DFT results

Compound  System  Theory  Remark  Equilibrium defect charge state across the full band gap of GaAs [e]
interstitial O near the interface of Al2O3 on Ga-terminated GaAs(001)  6.2 Å into the amorphous Al2O3 from interface 1, the upper cation-terminated (001) face of GaAs against Al2O3, bonded to 1 Al + 1 O at charge 0, bonded to 3 Al at charge -2  HSE06  one site in one model; shallow levels aren't counted; the defect moves or rebonds away from this site; its depth differs with its charge  -2